First-principles data

PBE0 predicts that cubic FrCsKLaI₆ [F-43m, No. 216] (remark: doubtful: the cell and its end members may not have kept one structure) has an enthalpy of mixing ΔH_mix from the Fm-3m end members Fr₂KLaI₆ and Cs₂KLaI₆ of 0.004 meV per atom.